crystal	space group	case	expt.	method	remark	result
In2GaAlSb4	Pmm2	-	-	PET-MAD-S 1.6 (machine-learned potential)	without LO-TO splitting	highest Γ-point phonon frequency 313 cm^-1
Pb2Se3S	Fmm2	-	-	BEEF-vdW	doubtful: the cell and its end members may not have kept one structure	excess enthalpy over a mechanical mixture of I4/mcm PbSe2 and I4/mcm PbS2 11.07 meV per atom
GaIn3P3Sb	Pmm2	-	-	HSE06	-	electron effective mass 0.07 m0
Ga5P2As3	C2	-	-	r2SCAN+D3(BJ)-ATM	doubtful: it includes the strain energy of another functional's geometry	ΔE_f -0.5 eV atom⁻¹
LaZnAl	C2/m	on the lattice of LaNiAl	-	LAK	doubtful: a control may not isolate what it is meant to, or may not be quite as described	mean density of states in a window of roughly ±0.2 eV centred on E_F 0.355 states/eV per atom
NbAl3 (niobium trialuminide)	P4/mmm	-	-	AM05	-	mean density of states in a window of roughly ±0.2 eV centred on E_F 0.438 states/eV per atom; mean magnitude of the group velocity on the Fermi surface 5.821 10⁵ m/s
Mn2CoAl3 intermetallic	P4/mmm	-	-	r2SCAN	-	minimum optical phonon frequency ω_min at the Γ point (imaginary modes negative) 152.6 cm^-1
Hf2InN (hafnium indium nitride)	R-3m	-	-	r2SCAN	-	mean density of states in a window of roughly ±0.2 eV centred on E_F 0.367 states/eV per atom; mean magnitude of the group velocity on the Fermi surface 4.814 10⁵ m/s; directionally averaged bare plasma frequency 4.290 eV; bare in-plane plasma frequency ω_p,ab 4.385 eV; ω_p ∥ c 4.093 eV; product of resistivity and electron mean free path, averaged over directions 16.62 10⁻¹⁶ Ω m²
YPd	Cmcm	-	YPd (phase not stated): formation enthalpy -190 kJ/mol (298 K, high temperature calorimetry)	r2SCAN	-	ΔE_f -0.9 eV atom⁻¹
La2NiP2 (lanthanum nickel phosphide)	I4/mmm	-	-	HSE06	-	mean density of states in a window of roughly ±0.2 eV centred on E_F 0.148 states/eV per atom
RbLiSnCl6	P312	+0.8% biaxial strain in the (0001) plane	-	r2SCAN	without LO-TO splitting	highest Γ-point phonon frequency 317 cm^-1
Nb2TiMo intermetallic	C2/m	-	-	HSE06	-	ΔE_f 0.0 eV atom⁻¹
Rh2PtCoAl4	R-3m	-	-	HSE06	-	minimum optical phonon frequency ω_min at the Γ point (imaginary modes negative) 125.9 cm^-1
Mg2Cd2STe3	Cm	-3.6% biaxial strain in the (001) plane, other dimensions held	-	r2SCAN	-	calculated minimum direct energy gap 1.830 eV
BaSr3Ti4O12 (barium strontium titanium oxide)	P4/mmm	-	-	WC	doubtful: it includes the strain energy of another functional's geometry	ΔE_f -3.2 eV atom⁻¹
Hg6S3SeTe2	P3m1	-	-	PET-OMAD-S (machine-learned potential)	-	bulk modulus B_0 48 GPa
BiGaF6	R-3	-1% biaxial strain in the (11-20) plane	-	HSE06	-	minimum optical phonon frequency ω_min at the Γ point (imaginary modes negative) 81.89 cm^-1
hcp Zn	P63/mmc	started as hcp	plasma energy 10.01 eV, plasma energy 10 eV	LDA	-	mean density of states in a window of roughly ±0.2 eV centred on E_F 0.186 states/eV per atom; mean magnitude of the group velocity on the Fermi surface 14.44 10⁵ m/s; directionally averaged bare plasma frequency 9.221 eV; bare in-plane plasma frequency ω_p,ab 8.620 eV; ω_p ∥ c 10.32 eV; product of resistivity and electron mean free path, averaged over directions 9.135 10⁻¹⁶ Ω m²
Ge2Si3C2	R3m	at 2 gigapascals	-	optB86b-vdW	-	mean density of states in a window of roughly ±0.4 eV centred on E_F 0.152 states/eV per atom
BaMn2Pb2	Fmmm	-	-	HSE06	-	calculated band gap E_g 0.0 eV
Ba2BN2H	R-3m	-	-	HSE06	-	calculated band gap E_g 3.8 eV
SrPb5Te6 (strontium lead telluride)	C2/m	+4.5% (010) biaxial strain, out-of-plane dimension fixed	-	r2SCAN	-	minimum optical phonon frequency ω_min at the Γ point (imaginary modes negative) -52.53 cm^-1; one-third of the trace of the high-frequency dielectric tensor 15.19; mean long-wavelength refractive index 3.897
Cd2MgS2Se	Imm2	-	-	PET-MAD-S 1.6+D3(BJ) (machine-learned potential)	without LO-TO splitting	highest Γ-point phonon frequency 344 cm^-1
Ba3La4S9 (barium lanthanum sulfide)	R3	-	-	PBEsol	-	bulk modulus B_0 51 GPa